wurtzite aluminum nitride (P63mc), (Va_{N}–Si_{Al}) defect complex, charge +1, spin 1/2, about Cs symmetry, nucleus: Al with 4 N at 1.88 to 1.90 Å, 6.3 Å from the atom with the most spin, mean of 2 alike; DFT-HSE06 (remark: the isotropic part lacks core polarization); ²⁷Al isotropic hyperfine coupling constant 11.3 MHz; ²⁷Al dipolar hyperfine coupling b (A_∥ = a_iso + 2b) 1.24 MHz